{"compound": "tetragonal AgPd₂Sc₂", "space_group": "P4/mbm, tetragonal", "system": "neutral Sc_Ag defect, 30-atom supercell, referenced to the pure elements", "method": "GGA-PBEsol", "E_f [eV]": -0.4}
{"compound": "hexagonal LiO", "space_group": "P6̄m2, hexagonal", "system": "neutral V_O defect, 48-atom supercell, O-rich conditions", "method": "r2SCAN meta-GGA", "remark": "doubtful: the cell, or its vacuum, may be too small for this result", "E_f [eV]": 0.2}
{"compound": "triclinic BaBiSe₃", "space_group": "P1̄, triclinic", "system": "neutral Baᵢ defect, 30-atom supercell, referenced to the pure elements", "method": "DFT-LDA", "remark": "doubtful: it includes the strain energy of another functional's geometry", "E_f [eV]": -1.7}
{"compound": "triclinic CrPSe₄", "space_group": "P1̄, triclinic", "system": "neutral V_Se defect (site 2 of 4), 36-atom supercell, referenced to the pure elements", "method": "r2SCAN meta-GGA", "remark": "doubtful: it includes the strain energy of another functional's geometry", "E_f [eV]": 0.9}